{"formula": "interstitial hydrogen near the interface of amorphous SiO2 on (010) β-Ga2O3", "case": "0.0 Å into the β-Ga2O3 from interface 2, bonded to 1 O at charge +1, bonded to 1 Ga at charge -1", "xc": "HSE", "remark": "one site in one model; one charge is only metastable; the H stays a proton, with its electrons on the stack's own atoms; this method missed its lab check; includes rebonding", "vertical level above valence band of β-Ga2O3 (charge 0 to +1) [eV]": 2.64, "E(q = +1, geometry of q = 0) − E(q = +1, relaxed geometry) [eV]": 1.80, "mass-weighted distortion ΔQ (+1/0) [amu^½ Å]": 4.9}
{"formula": "an O vacancy near the interface of amorphous Al2O3 on β-Ga2O3(-201)", "case": "1.1 Å into the amorphous Al2O3 from interface 1, at a site bonded to 3 Al", "xc": "HSE", "remark": "one site in one model; a metastable level; this method missed its lab check; includes rebonding", "vertical level above valence band of β-Ga2O3 (charge +1 to 0) [eV]": 4.79, "E(q = 0, geometry of q = +1) − E(q = 0, relaxed geometry) [eV]": 1.47, "vertical level above valence band of β-Ga2O3 (charge 0 to +1) [eV]": 1.69, "E(q = +1, geometry of q = 0) − E(q = +1, relaxed geometry) [eV]": 1.62, "mass-weighted distortion ΔQ (+1/0) [amu^½ Å]": 5.0}